r2SCAN+U+rVV10 run on YbCoO2H2Cl2 (Pm) finished: Bader volume averaged over Yb sites = 14.2 Å³, Bader volume averaged over Co sites = 12.9 Å³, Bader volume averaged over O sites = 15.1 Å³, Bader volume averaged over H sites = 2.3 Å³, Bader volume averaged over Cl sites = 26.9 Å³